| crystal | space group | functional | calculated VBM–CBM gap [eV] |
|---|---|---|---|
| YScCdAg | F-43m, cubic | HSE06 | 0.00 |